DFT results

Formula; Case; Functional; Remark; Result
polar orthorhombic (Pca21) HfO2 with Sc on 6.25% of the cation sites and V on 6.25% of the cation sites; stress-free, one quasi-random Hf28Sc2V2O64 cell; HSE06 on r²SCAN+rVV10 geometries; not checked against measurements; calculated E_g (counting any defect levels) 3.13 eV
HfO₂ (polar orthorhombic, No. 29) doped with Sr and Ta on 6.25% and 12.5% of the cation sites respectively; fully relaxed, single Hf₂₆Ta₄Sr₂O₆₄ SQS; r²SCAN; not checked against measurements; calculated E_g (counting any defect levels) 4.11 eV
HfO₂ (polar orthorhombic, No. 29) doped with Y and W on 12.5% and 6.25% of the cation sites respectively; fully relaxed, single Hf₂₆Y₄W₂O₆₄ SQS; HSE06 on r²SCAN+rVV10 geometries; not checked against measurements; calculated E_g (counting any defect levels) 3.75 eV
perovskite BaTiO₃:Sr,Hf (2 Sr_Ba + 2 Hf_Ti per 8 f.u.); single SQS, zero stress, space group Cm; DD-PBE0 on r²SCAN+rVV10 geometries; not checked against measurements; calculated E_g 4.10 eV
perovskite-type SrZrO₃ co-doped on the Zr sublattice with 1 Zn and 2 Ta per 8 formula units; energetically most favorable arrangement found, stress-free cell (P1̄); HSE06 on r²SCAN+rVV10 geometries; not checked against measurements; calculated E_g 4.22 eV
strontium and hafnium co-doped AlN, rocksalt phase, at 12.5% and 12.5% of the cation sites, respectively; fully relaxed, single Al₃₆Sr₆Hf₆N₄₈ SQS; HSE06 on r²SCAN+rVV10 geometries; this method missed its lab check; calculated E_g (counting any defect levels) 3.32 eV
cubic zinc-blende AlN with 6.25% of the cations substituted by Mg and 2.08% by Mo; fully relaxed, single Al₄₄Mg₃MoN₄₈ SQS; DFT-LDA; the same calculation in HSE06 missed its lab check; calculated E_g (counting any defect levels) 1.49 eV
wurtzite-type GaN with chromium substituted on 4.17% of the cation sites; fully relaxed, single Ga₄₆Cr₂N₄₈ SQS; HSE; this method missed its lab check; calculated E_g (counting any defect levels) 1.96 eV
a bilayer of GaSe-type Ga2SSe (Se-Ga-Ga-S from the bottom) on SnS2 in AbC AccA stacking; sites lettered from the bottom, anions in capitals, strained to a common lattice; rev-vdW-DF2; not checked against measurements; calculated E_g 0.66 eV
HfO₂ with the monoclinic P21/c structure and dual cation substitution by Sc (9.38%) and P (9.38%); fully relaxed, single Hf₂₆Sc₃P₃O₆₄ SQS; HSE06 on r²SCAN+rVV10 geometries; not checked against measurements; calculated E_g (counting any defect levels) 5.64 eV
ZrO₂ (polar orthorhombic, No. 29) doped with Ca and Mo on 6.25% and 6.25% of the cation sites respectively; stress-free, single Zr₂₈Ca₂Mo₂O₆₄ special quasirandom structure, collective polarization reversal through the Pbcm intermediate with oxygen crossing the cation planes; HSE06 on r²SCAN+rVV10 geometries; -; calculated E_g (at the transition state) 3.22 eV
tetragonal (P42/nmc) ZrO₂ co-doped with 6.25 at.% Y and 3.12 at.% Mo (cation basis); fully relaxed, single Zr₂₉Y₂MoO₆₄ SQS; DFT-LDA; not checked against measurements; calculated E_g (counting any defect levels) 2.40 eV